Computed values

formula	symmetry	system	theory	result	measured
Cu3InO3	P-1, No. 2	-	DFT-r2SCAN	density 6.27 g/cm³; energy above competing phases 108 meV/atom; cohesive energy 4.11 eV/atom	-
Sc4As3	P4/nmm, No. 129	-	r2SCAN+rVV10	density 4.76 g/cm³; energy above competing phases 22 meV/atom; cohesive energy 5.11 eV/atom; states at Fermi level 0.26 per eV per atom	-
CdTh5S4	R-3m, No. 166	-	DFT-r2SCAN	density 9.23 g/cm³; energy above competing phases 73 meV/atom; cohesive energy 5.85 eV/atom; states at Fermi level 0.77 per eV per atom	-
Ir5O8	P-1, No. 2	NSP calculation	DFT-r2SCAN	density 12.64 g/cm³; cohesive energy 5.19 eV/atom; states at Fermi level 0.452 per eV per atom	-
VAu5BeSb3	C2/m	-	r2SCAN+rVV10	density 11.95 g/cm³; energy above competing phases 67 meV/atom; cohesive energy 3.68 eV/atom; states at Fermi level 0.32 per eV per atom	-
Li2Mg3VMo6N12	P-31m	-	DFT-r2SCAN	density 6.50 g/cm³; energy above competing phases 2 meV/atom; cohesive energy 5.35 eV/atom; states at Fermi level 0.05 per eV per atom	-
InTe	Pnnm, No. 58	-	r2SCAN+rVV10	density 6.38 g/cm³; cohesive energy 2.97 eV/atom	InTe (tetragonal, I4/mcm): density 6.29 g/cm³
BeMn3O4	P-43m, No. 215	-	r2SCAN+U	density 4.40 g/cm³; energy above competing phases 80 meV/atom	-
Sr4CoFeN4	P21/m, No. 11	-	DFT-r2SCAN	density 4.69 g/cm³; energy above competing phases 37 meV/atom; cohesive energy 4.28 eV/atom	-
SrPbLa2Ni2Ru2O12	P-1, No. 2	-	DFT-r2SCAN	density 7.41 g/cm³; cohesive energy 5.52 eV/atom	-
NbMn4P5	Pmn21, No. 31	NSP calculation	DFT-r2SCAN	density 6.32 g/cm³; cohesive energy 4.11 eV/atom; states at Fermi level 0.892 per eV per atom	-
MnFeO2(OH)	Cmc21	-	r2SCAN+U+rVV10	density 4.55 g/cm³	-
V2SiO6	C2/c, No. 15	-	r2SCAN+U	density 2.77 g/cm³; energy above competing phases 164 meV/atom	-
CsK4GeO4(NH2)	C2, No. 5	-	DFT-r2SCAN	density 3.30 g/cm³; cohesive energy 3.55 eV/atom	-
SrNbO2	P4/mmm, No. 123	-	DFT-r2SCAN	density 6.05 g/cm³; energy above competing phases 199 meV/atom; cohesive energy 5.97 eV/atom; states at Fermi level 0.36 per eV per atom	-
BaWS4	I41/a	-	r2SCAN+rVV10	density 4.42 g/cm³; energy above competing phases 102 meV/atom; cohesive energy 5.03 eV/atom	-
Cu3Si4O10(OH)2·H2O	P1, No. 1	-	r2SCAN+U+rVV10	density 3.61 g/cm³; energy above competing phases 26 meV/atom	-
CdTh3Pa2Te4	P4/mmm, No. 123	NSP calculation	r2SCAN+rVV10	density 10.88 g/cm³; cohesive energy 5.18 eV/atom; states at Fermi level 1.002 per eV per atom	-
AgBi2SbO6	Pm, No. 6	-	r2SCAN+rVV10	density 8.55 g/cm³; cohesive energy 4.11 eV/atom	-
Cu9Mg8Fe3Sb4O27	Cm, No. 8	-	r2SCAN+U	density 5.15 g/cm³; energy above competing phases 30 meV/atom	-
BaFeTe3	P-1, No. 2	-	DFT-r2SCAN	density 5.30 g/cm³; energy above competing phases 103 meV/atom; cohesive energy 3.51 eV/atom	-
TbInSiO5	Pbca, No. 61	-	DFT-r2SCAN	density 6.49 g/cm³; energy above competing phases 22 meV/atom	-
TaReC	P4/nmm, No. 129	-	DFT-r2SCAN	density 16.97 g/cm³; energy above competing phases 2 meV/atom; cohesive energy 8.21 eV/atom; states at Fermi level 0.32 per eV per atom	-
CmPS3	Pnma, No. 62	-	r2SCAN+rVV10	density 5.13 g/cm³; cohesive energy 4.52 eV/atom	-
SrLa2NiTe5	P21/m, No. 11	-	DFT-r2SCAN	density 6.33 g/cm³; energy above competing phases 70 meV/atom; cohesive energy 4.33 eV/atom; states at Fermi level 0.19 per eV per atom	-
half-Heusler MnIrSb	F-43m	-	DFT-r2SCAN	density 10.71 g/cm³; cohesive energy 4.67 eV/atom; states at Fermi level 0.521 per eV per atom	-
RhTe2	Pnma, No. 62	NSP calculation	r2SCAN+rVV10	density 8.20 g/cm³; cohesive energy 4.08 eV/atom; states at Fermi level 0.423 per eV per atom	RhTe2 (pyrite, Pa-3): density 8.84 g/cm³ (polycrystal)
Zr2CS2	P-3m1, No. 164	-	DFT-r2SCAN	density 4.48 g/cm³; cohesive energy 6.36 eV/atom; states at Fermi level 0.158 per eV per atom	-
CuSn3As5	P21/m, No. 11	-	r2SCAN+rVV10	density 5.46 g/cm³; energy above competing phases 51 meV/atom; cohesive energy 3.35 eV/atom; states at Fermi level 0.10 per eV per atom	-
YRhTiO5	P21/c, No. 14	-	DFT-r2SCAN	density 6.04 g/cm³; energy above competing phases 6 meV/atom; cohesive energy 6.34 eV/atom	-
SiAsSe	P2/m, No. 10	-	r2SCAN+rVV10	density 4.09 g/cm³; cohesive energy 3.78 eV/atom	-
MgRu2Te5	Pnnm, No. 58	-	r2SCAN+rVV10	density 7.64 g/cm³; energy above competing phases 161 meV/atom; cohesive energy 3.87 eV/atom; states at Fermi level 0.24 per eV per atom	-